PBEsol run on HfO2: the (−111) surface of monoclinic HfO2 with 3 O and 2 H added, structure bb1f90 finished: energy change from the start = -1.58 eV